Q: What does HSE06 ΔSCF on r²SCAN+rVV10 geometries give for an F atom (bonded to Si; accepting 2 H bonds from O; one of 4 alike) of intact adsorbed SiF4 on hydroxyl-terminated α-Al2O3(0001) at a bridging OH coverage of 15.3 nm⁻² (coverage 0.73 per nm²) (remark: its lab check passed, but had no case like this; a bond of the surface opens)?
A: The F 1s BE (vs. E_vac of the adsorbate-free surface, one-point calibration to experiment) is 690.09 eV.

Task: estimate the r²SCAN+rVV10 result for one NO molecule in compacted SiO2 glass (remark: not checked against measurements; the glass is a bond-switching model; the search can miss sites where the gas takes an electron or reacts; in some cells a lower path may be missing).
Answer: median permeation barrier over 5 cells (highest point on the lowest-barrier path through the glass, relative to the free gas) 1.48 eV, permeation activation energy E_P including zero-point energy (highest point of the easiest path across the glass, gas-phase reference, 5-cell median) 1.54 eV, energy barrier for diffusion along the easiest path through the glass (highest point minus lowest-energy site, median of 5 supercells) 1.68 eV and E_diff incl. ZPE (top of easiest path through the glass vs. lowest site, median of 5 cells) 1.69 eV

Q: What does r²SCAN+rVV10 give for the polar Pca2₁ phase of Hf0.5Zr0.5O2 with 6.25 cat.% Ca and compensating vacancies on 3.12% of O sites ((111) film at 0% biaxial strain, one quasi-random Hf15Zr15Ca2O62 cell, single domain, axis 1 the long one and 3 along the polarization as counted from fluorite) (remark: not checked against measurements)?
A: The elastic tensor component C44 is 84 GPa, the elastic tensor component C55 is 77 GPa and the elastic tensor component C66 is 108 GPa.

Task: estimate the r²SCAN+rVV10 result for the reaction HfCl4 → HfCl3* + Cl* at a full inhibitor layer of pyridine (bound by pyridine → C5H4N* + H*; 3.8 per nm²), less one molecule per cell, on bare C54 TiSi2(001) surface (1.57 nm² cell) (remark: not checked against measurements; the slab has a lower form).
Answer: reaction energy from the separated reactants to the adsorbed products -0.43 eV